Calculated properties

Task: estimate the MPB, on r2SCAN with the gap of HSE06 result for magnesium mercury telluride (Mg₂HgTe₃) (Cmc2₁).
Answer: least pitch of two waveguides at 1550 nm 1535 nm

Task: estimate the r2SCAN+rVV10 result for lead tin telluride (PbSnTe₂) (R3̄m).
Answer: volume 33.1 Å³ per atom

Task: estimate the a fit to the RPA's screening (on r2SCAN's bands) result for Li₄ZnTeO₆ (C2).
Answer: inverse range of the screening 1.45 Å⁻¹

Q: What does r2SCAN+rVV10 give for thallium barium telluride (Tl₂BaTe₂) (P3̄m1) (temperature: 300)?
A: The lattice thermal conductivity along c at 300 K by the Boltzmann equation in r2SCAN is 0.64 W/(m K).